Computed values

Crystal	Symmetry	System	Functional	Remark	Result
Cr2BiCo3O8	R-3m	-	r²SCAN	-	magnetic moment 0.29 μB/atom
TiNbN₂	Pmm2, no. 25	-	SevenNet-l3i5 (machine-learned potential)	-	lowest optical phonon at the zone centre (negative if imaginary) 167.2 cm⁻¹
CrMnV₂O₇	C2, no. 5	-	SevenNet-l3i5 (machine-learned potential)	-	volume 12.6 Å³/atom
SrGaAlTe₄	I222, no. 23	fixed BaGaAlTe₄ cell	LDA	doubtful	theoretical smallest direct gap 0.934 eV
HfSnO₄	Cmmm, no. 65	uniaxial [010] strain of +2%	PBE0@PBE	-	theoretical smallest direct gap 4.852 eV
PbGe₁₅	P3m1, no. 156	-	PBE+D3	doubtful: it includes the strain energy of another functional's geometry	formation energy 0.08 eV/atom
SnGe2Si3N8	Pm	-1% uniaxial strain along [100]	PBEsol	-	volume 12.0 Å³/atom
CdZnSeTe	P3m1, no. 156	-	r²SCAN	-	theoretical band gap 0.36 eV